According to r2SCAN+rVV10, LiCa$_2$BiSe$_4$ (P2/m, No. 10) has a b-axis electron effective mass of 0.16 m_e, an electron effective mass m* along a direction tilted 6° from the reciprocal axis a* of 0.42 m_e and an electron m* at 6° relative to the c axis of 0.87 m_e.

At the r2SCAN+rVV10 level, RbLuSe4 (P4/nbm) shows an ab-plane effective electron mass of 0.35 m_e and an electron effective mass m$_e$* along the c direction of 3.5 m_e.

At the DFT (r2SCAN) level, Sr2InNbO6 (P21/c) shows a b-axis electron effective mass of 1.4 m_e, an electron m* at 14° relative to the c axis of 1.6 m_e and an electron effective mass m* along a direction tilted 14° from the reciprocal axis a* of 3.1 m_e.

According to r2SCAN+rVV10, LaYBr6 (C2/m) has a b-axis electron effective mass of 1.2 m_e, an effective electron mass at 5° to the [101] direction of 1.7 m_e and an effective electron mass at 5° to the [10$\bar{1}$] direction of 5.0 m_e.

At the r2SCAN+rVV10 level, C$_{10}$H$_{12}$N$_2$O$_3$S (P$\bar{1}$, No. 2) shows an electron mass 5° off the a-axis of 3.8 m_e and an electron effective mass along a direction 7° from the reciprocal axis c* of 23 m_e.

At the DFT (r2SCAN) level, K$_3$La$_2$YO$_6$ (C2/m, No. 12) shows an electron effective mass along a direction 15° from the reciprocal axis c* of 0.69 m_e, a b-axis electron effective mass of 0.89 m_e and an electron mass 15° off the a-axis of 0.93 m_e.

According to DFT (r2SCAN), Y3BiO6 (R-3) has an ab-plane effective electron mass of 4.3 m_e and an electron effective mass m$_e$* along the c direction of 5.6 m_e.

At the DFT (r2SCAN) level, Na$_2$Mn$_2$GeS$_6$ (C2/m, No. 12) shows a b-axis electron effective mass of 1.7 m_e, an electron mass 5° off the a-axis of 3.2 m_e and an electron effective mass along a direction 5° from the reciprocal axis c* of 19 m_e.